Computed values

Crystal & System & Method & Remark & Harmonic frequency ω [cm^-1] \\
\hline
hydroxylated (101) face of α-cristobalite SiO$_{2}$ with 4.9 OH nm⁻² present as single silanols & band of the symmetric Si-O stretch of O bonded to C and Si (mixed with the skeletal bend at Si bonded to C and three O; one mode per cell) at the reacting site after the step O-H* + SiPh(OMe)3 → O-SiPh(OMe)2* + MeOH, A$_{cell}$ = 1.6 nm² & DFT-PBEsol & such values missed their lab check in r2SCAN+rVV10; another conformer than in r2SCAN+rVV10; the product may have lower forms & 767 \\